Simulation summary

We ran DFT-r2SCAN on an extra Zn atom in silicon-rich hydrogenated amorphous silicon nitride (SiN:H) with 13% H (charge 0, mean over cells) (remark: the glass is a bond-switching model) and found that its total magnetic moment at the transition state of migration is 0 μB, its nearest-neighbor distance of Zn at the transition state of migration is 1.79 Å and its host strain energy at the saddle point of the hop is 4.00 eV.
We ran PBEsol ΔSCF on r2SCAN geometries on the mean line of the regular N atoms inside the electrode in a stack of amorphous HfO2 between TiN(001) electrodes with 5.2 more O per nm² (remark: one small model of the interface; the stack has a lower, rebuilt form) and found that its N 1s XPS peak position in binding energy (EF = 0, calibrated to one measured peak) is 397.50 eV.
We ran r2SCAN+rVV10 on the rutile phase of TiO2 ((101) film strained 25% of the way to the lattice of RuO2, space group P21/c, the ideal rutile cell's axes) (remark: not checked against measurements) and found that its cell parameter a is 4.590 Å, its lattice constant b is 4.554 Å, its cell parameter along the c axis is 2.954 Å, its volume per formula unit is 30.87 Å³ and its maximum deviation of the cell angles from 90° is 0.2 deg.
When a Re_Ga center in beta-gallium oxide (4i site, CN = 6 (O), mean d = 2.00 Å) is calculated with DD-RSH-CAM, the ZPL (e⁻ capture at q = +2) is 3.29 eV, the Franck-Condon shift dFC for capture of an electron by a center of charge +2 is 1.11 eV, the mean phonon energy of the q → q − 1 electron-capture transition with q = +2 is 89 meV, the lower bound on the HR factor for electron capture at charge +2 is 12.5, the classical ΔEb for nonradiative electron capture at charge +2 is 1.07 eV and the peak photon energy emitted if electron capture by the +2 charge state is radiative is 2.18 eV.
We ran harmonic transition-state theory on r2SCAN+rVV10//rev-vdW-DF2 on the reaction WOCl4* + SiCl3* → WOCl3* + SiCl4* on Si-terminated tetragonal WSi2(112) (remark: the same calculation in rev-vdW-DF2 missed its lab check on barriers; a lower path, on which other bonds change too, may exist; the barrier may be far too high, as the path may not begin at the reactant's lowest pose; further bonds break past the saddle) and found that its 200 °C forward rate constant per site at unit coverages, log10(k/s⁻¹) is -16.3, its 300 °C forward rate constant per site at unit coverages, log10(k/s⁻¹) is -11.3 and its 400 °C forward rate constant per site at unit coverages, log10(k/s⁻¹) is -7.7.
We ran DFT-HSE06 on N on O's site next to a vacancy of O in cubic Y2O3 in Ia-3 (in its lowest form at each charge) (remark: the supercell may bias an open shell's anisotropy; not checked against measurements) and found that its biaxial strain coefficient of the defect formation energy ((001) plane, tensile positive), lowest value over all orientations, charge state 0 is -42 meV/%, its upper bound over defect orientations of the formation energy change per unit tensile biaxial strain in the (001) plane, defect charge 0 is -26 meV/%, its rate of change of the formation energy with uniaxial-stress tensile strain along [110], q = 0, lowest value over orientations is -35 meV/% and its rate of change of the formation energy with uniaxial-stress tensile strain along [110], q = 0, highest value over orientations is 5 meV/%.
When an extra Zn atom in ordinary-density amorphous SiO2 built by bond switching (q = 0 e, averaged over the simulation cells) is calculated with DFT-r2SCAN (remark: the glass is a bond-switching model), the Bader charge of Zn in the initial state of the migration is 0.08 e, the total magnetization at the starting point of the migration path is 0 μB, the nearest-neighbor distance of Zn in the initial state of migration is 3.22 Å and the strain energy of the amorphous host at the initial state of the hop is 0.01 eV.
When a freestanding Hf0.5Zr0.5O2 membrane with (011) faces and 8 cation layers, derived from the monoclinic P21/c polymorph (Hf/Zr alternating plane by plane, after adsorption of 3 H2O per side per 38 Å² cell) is calculated with r2SCAN+rVV10 (remark: this method missed its lab check), the surface energy σ (mean of both faces, relative to the crystal and free H2O at 0 K) is -0.19 J m⁻² and the ΔE_ads per H2O vs. the bare slab (exothermic if negative) is -1.623 eV.